{"compound": "ordered Mg₀.₈Cd₀.₂Te", "space_group": "P3m1", "system": "pair: Cd Mg", "method": "a learned potential, in random cells that it relaxed and DFT didn't", "MLFF-predicted energy of ordering for MLFF-relaxed structures not relaxed in DFT [meV per atom]": 1}
{"compound": "ScNi2In", "space_group": "Fm-3m", "system": "pair: In Sc", "method": "a learned potential, in random cells that it relaxed and DFT didn't", "MLFF-predicted energy of ordering for MLFF-relaxed structures not relaxed in DFT [meV per atom]": 98}
{"compound": "CaMgSr", "space_group": "P4/nmm", "system": "pair: Ca Sr", "method": "a learned potential, in random cells that it relaxed and DFT didn't", "MLFF-predicted energy of ordering for MLFF-relaxed structures not relaxed in DFT [meV per atom]": 7}
{"compound": "ordered Hg₀.₂Cd₀.₈S", "space_group": "R3m", "system": "pair: Cd Hg", "method": "a learned potential, in random cells that it relaxed and DFT didn't", "MLFF-predicted energy of ordering for MLFF-relaxed structures not relaxed in DFT [meV per atom]": 0.0}
{"compound": "Ba₄InO₈Ta", "space_group": "Cmmm", "system": "pair: In Ta", "method": "a learned potential, in random cells that it relaxed and DFT didn't", "MLFF-predicted energy of ordering for MLFF-relaxed structures not relaxed in DFT [meV per atom]": 20}
{"compound": "chalcopyrite zinc germanium diphosphide", "space_group": "I4̄2d", "system": "pair: Ge Zn", "method": "a learned potential, in random cells that it relaxed and DFT didn't", "MLFF-predicted energy of ordering for MLFF-relaxed structures not relaxed in DFT [meV per atom]": 107}